Computed values

formula  space group  theory  remark  energy of mixing from Sr2ZrO4 and Ba2ZrO4 in the I4/mmm structure [meV/atom]
BaSrZrO4  Cmcm, #63  r2SCAN meta-GGA  doubtful: the cell and its end members may not have kept one structure  11.07